At the r2SCAN level, a neutral Co vacancy in Co3Ni4Ga5 [P-3m1] shows a M_tot(with vacancy) − M_tot(pristine) of -1.87 Bohr magnetons. According to r2SCAN, ZrTa₂B₄Bi₂ [Immm, orthorhombic] has a modulus of rigidity (G) of 41 GPa and an E of 103 GPa. At the r2SCAN level, BaAl₃Si [P4/nmm, tetragonal] shows a D_calc of 3.63 g/cm³, an energy relative to competing phases of 45 meV per atom, an E_coh of 3.78 eV per atom and a total density of states (TDOS) at E_F of 0.31 per eV per atom. According to G0W0 from r2SCAN (with r2SCAN's spin-orbit coupling added), CuPt-ordered In₀.₅Ga₀.₅P has a calculated energy difference between the lowest direct and fundamental quasiparticle gaps (G₀W₀ including spin–orbit coupling) of 0.00 eV. At the r2SCAN level, RuV(BO₃)₂ [R-3, rhombohedral] shows a volume per atom of 9.1 Å3/atom. According to r2SCAN, NaTa₁₂Nb₄W₅TeSe [Amm2, orthorhombic] has a D_calc of 14.07 g/cm³, an energy relative to competing phases of 59 meV per atom, an E_coh of 7.12 eV per atom and a total density of states (TDOS) at E_F of 0.82 per eV per atom. According to r2SCAN+rVV10, the (001) surface plane of UB₂O₆ [C2/c, monoclinic] has a γ_surf of 0.21 J/m2. At the r2SCAN level, GaZr2AsTeS [P-4m2] shows a volume per atom of 21.0 Å3/atom. At the r2SCAN level, the (001) surface plane of TaNiB [Pnma, orthorhombic] (ISPIN = 1) shows a γ_surf of 3.47 J/m2. At the r2SCAN level, Y₂Zr₃C₂N₃ [I4/mmm, tetragonal] shows a magnetic moment of 0.00 Bohr magnetons per atom. According to r2SCAN, Fe₄Ir₃Al [P2₁/m, monoclinic] has a maximum on-site magnetic moment of 3.31 Bohr magnetons, a J_s of 1.56 T, a Fermi-level spin polarization magnitude of 2 % and a ferromagnetic stabilization energy relative to the lowest competing magnetic order of 38 meV per magnetic atom. At the HSE06 level, Cu₃Ga₃Si₅P₈S₄ [I-4, tetragonal] shows a calculated lowest direct bandgap of 1.91 eV and a D_calc of 3.50 g/cm³.